r2SCAN+rVV10 predicts that Zr-doped wurtzite Al0.75Sc0.25N with Zr on 6.25% of cation sites and charge-compensating vacancies on 2.08% of cation sites ((0001) film at +3% biaxial strain, one quasi-random Al32Sc12Zr3N48 cell, single domain) (remark: not checked against measurements) has an elastic constant C11 of 277 GPa, an elastic constant C12 of 133 GPa, an elastic constant C13 of 129 GPa, an elastic constant C33 of 30 GPa and an elastic constant C44 of 125 GPa. r2SCAN+rVV10 predicts that Pca2_1 ZrO2:Mo with 6.25% Mo and 3.12% charge-compensating vacancies, both on the cation sublattice (stress-free, one quasi-random Zr29Mo2O64 cell, single domain, axis 1 the long one and 3 along the polarization as counted from fluorite) (remark: not checked against measurements) has an elastic constant C11 of 281 GPa, an elastic constant C22 of 330 GPa, an elastic constant C33 of 324 GPa, an elastic constant C23 of 104 GPa, an elastic constant C13 of 76 GPa and an elastic constant C12 of 104 GPa. r2SCAN+rVV10 predicts that polar orthorhombic (Pca21) ZrO2 with Ce on 6.25% of the cation sites ((111) film at -2% biaxial strain, one quasi-random Zr30Ce2O64 cell, single domain, axis 1 the long one and 3 along the polarization as counted from fluorite) (remark: not checked against measurements) has an elastic constant C11 of 407 GPa, an elastic constant C22 of 394 GPa, an elastic constant C33 of 370 GPa, an elastic constant C23 of 135 GPa, an elastic constant C13 of 133 GPa and an elastic constant C12 of 173 GPa. r2SCAN+rVV10 predicts that Hf0.5Zr0.5O2:Ce (Pca2₁, Ce on 18.8% of cation sites) (stress-free, one quasi-random Hf13Zr13Ce6O64 cell, single domain, axis 1 the long one and 3 along the polarization as counted from fluorite) (remark: not checked against measurements) has an elastic constant C11 of 350 GPa, an elastic constant C22 of 389 GPa, an elastic constant C33 of 379 GPa, an elastic constant C23 of 141 GPa, an elastic constant C13 of 121 GPa and an elastic constant C12 of 149 GPa. DFT (LDA) predicts that wurtzite GaN with B on 4.17% of the cation sites ((0001) film at +2% biaxial strain, one quasi-random Ga46B2N48 cell, single domain) (remark: not checked against measurements) has an elastic constant C11 of 338 GPa, an elastic constant C12 of 108 GPa, an elastic constant C13 of 93 GPa, an elastic constant C33 of 379 GPa and an elastic constant C44 of 102 GPa. DFT (LDA) predicts that In-doped wurtzite GaN with In on 16.7% of cation sites ((0001) film at +3% biaxial strain, one quasi-random Ga40In8N48 cell, single domain) (remark: not checked against measurements) has an elastic constant C11 of 287 GPa, an elastic constant C12 of 91 GPa, an elastic constant C13 of 89 GPa, an elastic constant C33 of 309 GPa and an elastic constant C44 of 90 GPa. r2SCAN+rVV10 gives B-doped wurtzite Ga0.75Sc0.25N with B on 12.5% of cation sites (stress-free, one quasi-random Ga30Sc12B6N48 cell, single domain) (remark: not checked against measurements) an elastic constant C11 of 279 GPa, an elastic constant C12 of 138 GPa, an elastic constant C13 of 121 GPa, an elastic constant C33 of 250 GPa and an elastic constant C44 of 86 GPa. r2SCAN+rVV10 gives polar Pca2₁ Hf0.5Zr0.5O2 containing Gd on 18.8% of cation sites together with compensating O-site vacancies on 4.69% of O sites (stress-free, one quasi-random Hf13Zr13Gd6O61 cell, single domain, axis 1 the long one and 3 along the polarization as counted from fluorite) (remark: not checked against measurements; the polar phase is strongly distorted; a more distorted form of the stress-free polar phase is lower) an elastic constant C11 of 316 GPa, an elastic constant C22 of 374 GPa, an elastic constant C33 of 360 GPa, an elastic constant C23 of 133 GPa, an elastic constant C13 of 107 GPa and an elastic constant C12 of 136 GPa. DFT (PBEsol) gives orthorhombic Pca2₁ ZrO2 ((111) film at -3% biaxial strain, single domain, axis 1 the long one and 3 along the polarization as counted from fluorite) (remark: not checked against measurements) an elastic constant C11 of 429 GPa, an elastic constant C22 of 391 GPa, an elastic constant C33 of 351 GPa, an elastic constant C23 of 131 GPa, an elastic constant C13 of 142 GPa and an elastic constant C12 of 189 GPa. hybrid DFT (HSE06) predicts that polar Pca2₁ HfO2 with anion-site N at 9.38% and charge-compensating O vacancies at 4.69% of the O sites (stress-free, Hf32O55N6 cell, single domain, axis 1 the long one and 3 along the polarization as counted from fluorite) (remark: not checked against measurements; the polar phase is strongly distorted) has an elastic constant C11 of 363 GPa, an elastic constant C22 of 412 GPa, an elastic constant C33 of 438 GPa, an elastic constant C23 of 140 GPa, an elastic constant C13 of 105 GPa and an elastic constant C12 of 136 GPa. hybrid DFT (HSE06) predicts that wurtzite AlN with Y on 8.33% of the cation sites (stress-free, one quasi-random Al44Y4N48 cell, single domain) (remark: not checked against measurements) has an elastic constant C11 of 358 GPa, an elastic constant C12 of 142 GPa, an elastic constant C13 of 117 GPa, an elastic constant C33 of 325 GPa and an elastic constant C44 of 110 GPa. DFT (PBEsol) predicts that AlN (wurtzite), Ca content 16.7% and Hf content 16.7% of cation sites ((0001) film at +2% biaxial strain, one quasi-random Al32Ca8Hf8N48 cell, single domain) (remark: not checked against measurements) has an elastic constant C11 of 244 GPa, an elastic constant C12 of 117 GPa, an elastic constant C13 of 109 GPa, an elastic constant C33 of 168 GPa and an elastic constant C44 of 89 GPa. hybrid DFT (HSE06) gives Ga-doped wurtzite AlN with Ga on 8.33% of cation sites (stress-free, one quasi-random Al44Ga4N48 cell, single domain) (remark: not checked against measurements) an elastic constant C11 of 403 GPa, an elastic constant C12 of 140 GPa, an elastic constant C13 of 108 GPa, an elastic constant C33 of 386 GPa and an elastic constant C44 of 120 GPa. DFT (LDA) predicts that Al0.67Sc0.33N (wurtzite), Ca content 2.08% and Ti content 2.08% of cation sites (stress-free, one quasi-random Al30Sc16TiCaN48 cell, single domain) (remark: not checked against measurements) has an elastic constant C11 of 300 GPa, an elastic constant C12 of 158 GPa, an elastic constant C13 of 141 GPa, an elastic constant C33 of 174 GPa and an elastic constant C44 of 101 GPa. DFT (PBEsol) gives polar Pca2₁ HfO2 containing Sc on 6.25% of cation sites together with compensating O-site vacancies on 1.56% of O sites ((111) film at 0% biaxial strain, one quasi-random Hf30Sc2O63 cell, single domain, axis 1 the long one and 3 along the polarization as counted from fluorite) (remark: not checked against measurements) an elastic constant C11 of 379 GPa, an elastic constant C22 of 386 GPa, an elastic constant C33 of 388 GPa, an elastic constant C23 of 130 GPa, an elastic constant C13 of 117 GPa and an elastic constant C12 of 150 GPa. DFT (r2SCAN) gives wurtzite AlN with Zr on 6.25% of the cation sites and compensating vacancies on 2.08% of the cation sites ((0001) film at +1% biaxial strain, one quasi-random Al44Zr3N48 cell, single domain) (remark: not checked against measurements) an elastic constant C11 of 352 GPa, an elastic constant C12 of 127 GPa, an elastic constant C13 of 108 GPa, an elastic constant C33 of 294 GPa and an elastic constant C44 of 119 GPa.